low-density a-InGaZnO4 (ρ = 4.75 g/cm³), In atom (bonded to 5 O and 1 H; to 6 O without the defect; 1.91 Å from the defect) at an O vacancy holding one H (charge +1; as H on metal; the missing O was bonded to 1 In and 3 Zn; nearest metals Zn at 1.9 Å, In at 1.9 Å, Zn at 2.0 Å, Zn at 3.1 Å and Zn at 3.2 Å); r2SCAN (remark: not checked against measurements; a learned potential made the glass; without the cell's charged background, about 0.2 eV higher per unit of positive charge; with the core hole its sign may differ); initial-state chemical shift of the In 1s binding energy from its mean in the defect-free film 0.47 eV; initial-state contribution to the In 1s binding energy shift, referenced to the same atom with no defect present 0.19 eV